DFT results

formula, space group, system, observed, functional, remark, result
TiNbP2, Imm2, -, -, MACE-MPA-0 (machine-learned potential), -, ΔHf -1.06 eV per atom
ordered AlP₀.₇₅As₀.₂₅, Cm, -, -, PBEsol, -, mean electronic dielectric constant ε∞ 8.598; directionally averaged long-wavelength refractive index 2.932
ordered In₀.₆₂₅Al₀.₁₂₅Ga₀.₂₅Te, C2, -, -, PET-OMat-S (machine-learned potential), -, average volume per atom 32.0 Å^3/atom
ordered Ta₀.₅Nb₀.₅MoO₄, P-1, -, -, PET-OMat-S (machine-learned potential), -, B0 219 GPa
Hf2Zr2C3, R3m, "Cl substituting for C (site 3 of 3), 8.33% Cl", -, PBE, -, density of states within about 0.4 eV of the Fermi energy 0.449 states/eV per atom
β-lithium antimonide, -, "neutral Sb monovacancy (V_Sb), supercell of 32 atoms, under lithium-rich conditions", -, PW91, -, energy of formation 0.89 eV
GaAlNP, P222₁, -, -, PET-OMAD-S (machine-learned potential), -, ΔHf -0.53 eV per atom
orthorhombic Ti₃Sn (0 0 1) surface, -, 7.1 Å thick film, -, PET-OMAD-S (machine-learned potential), -, surface energy per unit area 1.69 J m⁻²
HfTi5N6, P2/m, -, -, LDA, doubtful: it includes the strain energy of another functional's geometry, ΔHf -2.45 eV per atom
HfO2, P42/nmc, "Ti substituting for Hf, under -3% of biaxial strain in the (001) plane, 1 in 8", "HfO2 (phase not stated): band gap = 5.6 eV (approximate, gate dielectric)", HSE06, -, calculated widest DOS gap near the Fermi level EF 5.029 eV; calculated occupied-unoccupied gap 5.029 eV
ordered Sn₀.₅Ge₀.₅, R-3m, -, -, PBEsol, doubtful: it includes the strain energy of another functional's geometry, ΔHf 0.03 eV per atom
FeB-type hafnium monosilicide, -, "Ta substitutional on Hf (Ta_Hf), 1-in-16 replacement", -, r2SCAN, -, substitution energy 0.84 eV
ordered BiBr₀.₅I₂.₅, Cm, -, -, PBEsol+D3(BJ), -, CBM effective mass 0.37 m_e
GaAl₂As₃, P3m1, -, -, r2SCAN, -, calculated widest DOS gap near the Fermi level EF 1.594 eV; calculated occupied-unoccupied gap 1.594 eV
MgO, Fm-3m, "(001) surface, 6.3 Å film", MgO (Fm-3m): ionisation energy = 6.7 eV (MIES), PBE+D3(BJ), -, IP 5.24 eV
ordered Ba₀.₅Sr₀.₅Mg, Cm, -, -, PET-MAD-S 1.6 (machine-learned potential), -, average volume per atom 39.5 Å^3/atom
AlBP2, P-4m2, -, -, PBEsol, -, calculated VBM–CBM gap 0.50 eV
In2AlN3, Cmc21, "neutral In vacancy (site 2 of 2), 24-atom cell", -, LDA, -, calculated widest DOS gap near the Fermi level EF 0.253 eV
KTaO3, Pm-3m, "N substituting for O, 16.7% N", "undoped KTaO3 (perovskite, Pm-3m): band gap = 3.5 eV", PBEsol, -, calculated widest DOS gap near the Fermi level EF 0.859 eV; calculated occupied-unoccupied gap 0.000 eV
NbMo (0 1 0) surface, Cmmm, 9.2 Å thick film, -, AM05, -, calculated VBM–CBM gap 0.00 eV
Hf₂Nb₄C₅, C2, -, -, PET-OMat-S (machine-learned potential), -, Voigt–Reuss–Hill shear modulus 150.4 GPa; Young's modulus (Voigt–Reuss–Hill average) 368.0 GPa
SiAl₂, I4/mmm, -, -, PBE, "doubtful: the k-mesh, or the interpolation on it, may be too coarse", unit cell dimension a 2.848 angstrom; c-axis length 11.56 angstrom
disilicon dinitride oxide, -, "thin (110)-oriented layer, ≈9 Å thick, N → Sb substitution at the outermost N sites", -, PBEsol, -, calculated VBM–CBM gap 0.66 eV
copper(II) selenide (1 1 0) surface, F-43m, 5.7 Å thick film, -, PBE+D3, -, density of states within about 0.2 eV of the Fermi energy 1.249 states/eV per atom